Simulation summary

Pb3S2Te (#164)
functional: rSCAN
volume per atom: 29.0 Å^3/atom

VNi5 (Cmmm), -1.5% uniaxial strain along [001]
functional: SevenNet-0 (machine-learned potential)
volume per atom: 10.9 Å^3/atom

MgGeN2 (R-3m), +1% uniaxial strain along [1-100]
functional: TM
volume per atom: 9.5 Å^3/atom

Pt6Sr2Si (#12), uniaxial strain ε = +3% along [100]
functional: MACE-MPA-0 (machine-learned potential)
volume per atom: 19.2 Å^3/atom